Calculated properties

zinc-blende Si₀.₅Ge₀.₅, substitutional Ni on the Si site (Ni_Si), ordered alloy, total magnetic moment 1 μB for q = -1 and 2 μB for q = -2 by HISS + one-dimensional multiphonon theory with HSE06 coupling (remark: the spin is unsure; the carrier changes its orbital on the way; from an extrapolated curve; other routes probably dominate; such values missed their lab check badly, and real capture can be far faster) -> hole capture cross section by direct multiphonon emission at 300 K for the defect in charge state -2 2.6e-22 cm²
beta-Ga2O3 in C2/m, Ni on Ga's site, on the Ga site with 6 O neighbours at a mean 2.00 Å, net spin 1 μB at charge 0 and 2 μB at charge -1 by r2SCAN + one-dimensional multiphonon theory with HSE06 coupling (remark: depends on where the coupling is taken; such values missed their lab check badly, and real capture can be far faster) -> electron capture cross-section σn at 300 K via direct multiphonon emission, defect charge q = 0 before capture 3.2e-17 cm²
bixbyite In₂O₃ in Ia-3, #206, vacancy–vacancy defect pair (Vac_O–Vac_O), N↑ − N↓ equivalent to 1 μB at q = +3 and 0 μB at q = +2, higher-lying local minimum at q = +3 by HISS + one-dimensional multiphonon theory with HSE06 coupling (remark: one charge is never the lowest (negative U); the pair isn't bound at some charges; from an extrapolated curve; such values missed their lab check badly, and real capture can be far faster) -> electron capture cross-section σn at 300 K via direct multiphonon emission, defect charge q = +3 before capture 4.5e-16 cm²
ferroelectric orthorhombic HfO₂, H interstitial (Hᵢ), N↑ − N↓ equivalent to 1 μB at q = 0 and 0 μB at q = -1, higher-lying local minimum at q = 0 by HISS + one-dimensional multiphonon theory with HSE06 coupling (remark: one charge is never the lowest (negative U); from an extrapolated curve; other routes probably dominate; near or past the s-wave limit, so it only shows fast capture; such values missed their lab check badly, and real capture can be far faster) -> hole capture cross section by direct multiphonon emission at 300 K for the defect in charge state -1 2.8e-16 cm²
wurtzite GaN in P6₃mc, #186, substitutional Ge on the N site (Ge_N), overall spin moment 2 μB when the defect charge is +3, 3 μB when it is +2 by HISS + one-dimensional multiphonon theory with HSE06 coupling (remark: one charge is never the lowest (negative U); the same atoms are lower as another defect; the spin is unsure; a lower electronic state was found; one vibration describes it poorly; the repulsion is overstated; such values missed their lab check badly, and real capture can be far faster) -> hole capture cross section by direct multiphonon emission at 300 K for the defect in charge state +2 6.3e-22 cm²
4H-SiC in P6₃mc, #186, vacant C site (Vac_C), C k-site, spin moment 1 μB at q = +1, 0 μB at q = 0, not the ground-state structure at q = 0 but a metastable one by DD-r2SCAN + one-dimensional multiphonon theory with HSE06 coupling (remark: a lower electronic state was found; such values missed their lab check badly, and real capture can be far faster) -> hole capture cross section by direct multiphonon emission at 300 K for the defect in charge state 0 1.7e-19 cm²
alpha-Al₂O₃ in R-3c, #167, substitutional Fe on the Al site (Fe_Al), overall spin moment 3 μB when the defect charge is +2, 2 μB when it is +1 by HISS + one-dimensional multiphonon theory with HSE06 coupling (remark: such values missed their lab check badly, and real capture can be far faster) -> hole capture cross section by direct multiphonon emission at 300 K for the defect in charge state +1 1.1e-19 cm²
beta-Si₃N₄, substitutional As on the Si site (As_Si), overall spin moment 0 μB when the defect charge is +1, 1 μB when it is 0 by HSE06 + one-dimensional multiphonon theory (remark: one charge is never the lowest (negative U); other routes probably dominate; depends on where the coupling is taken; such values missed their lab check badly, and real capture can be far faster) -> electron capture cross-section σn at 300 K via direct multiphonon emission, defect charge q = +1 before capture 4.5e-15 cm², electron capture cross-section σn at 150 K via direct multiphonon emission, defect charge q = +1 before capture 7.3e-15 cm², electron capture cross-section σn at 450 K via direct multiphonon emission, defect charge q = +1 before capture 4.1e-15 cm², electron capture coefficient Cn at 300 K by direct multiphonon capture, initial charge state +1 6.2e-08 cm³/s, local Arrhenius activation energy of the electron-capture cross-section σn at about 300 K, trap charge +1 before capture -0.01 eV
InGaZnO₄ in P2/m, #10, Hf–vacancy defect pair (Hf_In–Vac_O), ordered cation sublattice, sites In(6 O, d̄ = 2.19 Å) and O(3 In + 1 Zn, d̄ = 2.12 Å), M = 1 μB at q = +2 and 0 μB at q = +1, metastable state for q = +2 by r2SCAN + one-dimensional multiphonon theory with HSE06 coupling (remark: one charge is never the lowest (negative U); the pair isn't bound at some charges; one vibration describes it poorly; from an extrapolated curve; other routes probably dominate; such values missed their lab check badly, and real capture can be far faster) -> hole capture cross section by direct multiphonon emission at 300 K for the defect in charge state +1 6.8e-20 cm²
wurtzite ZnO, substitutional Mn on the Zn site (Mn_Zn), overall spin moment 3 μB when the defect charge is +2, 4 μB when it is +1 by HISS + one-dimensional multiphonon theory with HSE06 coupling (remark: from an extrapolated curve; other routes probably dominate; such values missed their lab check badly, and real capture can be far faster) -> electron capture cross-section σn at 300 K via direct multiphonon emission, defect charge q = +2 before capture 1e-22 cm²
diamond cubic Si, As–C defect pair (As_Si–C_Si), overall spin moment 1 μB when the defect charge is 0, 0 μB when it is -1 by r2SCAN + one-dimensional multiphonon theory with HSE06 coupling (remark: the pair isn't bound at some charges; from an extrapolated curve; such values missed their lab check badly, and real capture can be far faster) -> electron capture cross-section σn at 300 K via direct multiphonon emission, defect charge q = 0 before capture 1.3e-14 cm²
alpha-quartz SiO₂, substitutional vanadium on the Si site, overall spin moment 1 μB when the defect charge is 0, 2 μB when it is -1 by HISS + one-dimensional multiphonon theory with HSE06 coupling (remark: such values missed their lab check badly, and real capture can be far faster) -> electron capture cross-section σn at 300 K via direct multiphonon emission, defect charge q = 0 before capture 9.3e-23 cm²
wurtzite AlN, substitutional Ru on the Al site (Ru_Al), overall spin moment 2 μB when the defect charge is -1, 3 μB when it is -2 by HSE06 + one-dimensional multiphonon theory (remark: the spin is unsure; a lower electronic state was found; the carrier changes its orbital on the way; other routes probably dominate; such values missed their lab check badly, and real capture can be far faster) -> electron capture cross-section σn at 300 K via direct multiphonon emission, defect charge q = -1 before capture 7e-21 cm², electron capture cross-section σn at 150 K via direct multiphonon emission, defect charge q = -1 before capture 1.5e-21 cm², electron capture cross-section σn at 450 K via direct multiphonon emission, defect charge q = -1 before capture 1.3e-20 cm², electron capture coefficient Cn at 300 K by direct multiphonon capture, initial charge state -1 1.5e-13 cm³/s, local Arrhenius activation energy of the electron-capture cross-section σn at about 300 K, trap charge -1 before capture 0.05 eV
zinc-blende InP in F-43m, vacancy of P, net spin 1 μB at charge +2 and 0 μB at charge +1 by DD-r2SCAN + one-dimensional multiphonon theory with HSE06 coupling (remark: one charge is never the lowest (negative U); one vibration describes it poorly; such values missed their lab check badly, and real capture can be far faster) -> hole capture cross section by direct multiphonon emission at 300 K for the defect in charge state +1 1.1e-18 cm²
Ge-I, substitutional Co atom (Co_Ge), overall spin moment 2 μB when the defect charge is -1, 3 μB when it is -2 by DD-r2SCAN + one-dimensional multiphonon theory with HSE06 coupling (remark: depends on the cell's size; this level is far from its measurements; other routes probably dominate; such values missed their lab check badly, and real capture can be far faster) -> electron capture cross-section σn at 300 K via direct multiphonon emission, defect charge q = -1 before capture 1.8e-23 cm²
zinc-blende GaAs in F-43m, #216, substitutional P on the Ga site (P_Ga), N↑ − N↓ equivalent to 1 μB at q = +1 and 0 μB at q = 0, higher-lying local minimum at q = 0 by r2SCAN + one-dimensional multiphonon theory with HSE06 coupling (remark: the same atoms are lower as another defect; other routes probably dominate; such values missed their lab check badly, and real capture can be far faster) -> electron capture cross-section σn at 300 K via direct multiphonon emission, defect charge q = +1 before capture 6.4e-14 cm²
monoclinic ZrO₂ in P2₁/c, #14, substitutional Hg on the Zr site (Hg_Zr), N↑ − N↓ equivalent to 1 μB at q = +1 and 0 μB at q = 0, higher-lying local minimum at q = +1 by r2SCAN + one-dimensional multiphonon theory with HSE06 coupling (remark: the host also self-traps holes; from an extrapolated curve; such values missed their lab check badly, and real capture can be far faster) -> hole capture cross section by direct multiphonon emission at 300 K for the defect in charge state 0 2.8e-15 cm²
CuAu-I ordered In₀.₅Ga₀.₅As, substitutional Ir on the Ga site (Ir_Ga), overall spin moment 0 μB when the defect charge is +2, 1 μB when it is +1 by HSE06 + one-dimensional multiphonon theory (remark: from an extrapolated curve; other routes probably dominate; such values missed their lab check badly, and real capture can be far faster) -> electron capture cross-section σn at 300 K via direct multiphonon emission, defect charge q = +2 before capture 1e-20 cm², electron capture cross-section σn at 150 K via direct multiphonon emission, defect charge q = +2 before capture 6.9e-23 cm², electron capture cross-section σn at 450 K via direct multiphonon emission, defect charge q = +2 before capture 1.1e-19 cm², electron capture coefficient Cn at 300 K by direct multiphonon capture, initial charge state +2 6.2e-13 cm³/s, local Arrhenius activation energy of the electron-capture cross-section σn at about 300 K, trap charge +2 before capture 0.17 eV
diamond (C), substitutional Ga atom (Ga_C), overall spin moment 2 μB when the defect charge is +1, 1 μB when it is 0 by DD-r2SCAN + one-dimensional multiphonon theory with HSE06 coupling (remark: from an extrapolated curve; such values missed their lab check badly, and real capture can be far faster) -> hole capture cross section by direct multiphonon emission at 300 K for the defect in charge state 0 2.9e-14 cm²